According to r2SCAN, a Ta substitutional on In in chalcopyrite AgInS₂ (1 of 8 replaced) (remark: doubtful: the moment doesn't fit the electron count, so bands are partly filled on this k-mesh) has a net spin magnetisation per cell of 1.778 μ_B and a largest on-site spin moment of 0.849 μ_B.